First-principles data

Formula	Symmetry	System	Theory	Density of states within about 0.4 eV of the Fermi level [states/eV per atom]
UCr6P4	P-6m2	neutral Cr-on-P antisite (9-fold site), 33-atom cell	HSEsol	0.656